Calculated properties

[r2SCAN, Reuss's bound at 300 K] monoclinic Sn2CuAs3 (Cc): bulk modulus in the Reuss approximation at T = 300 K from the r2SCAN meta-GGA = 60.8 GPa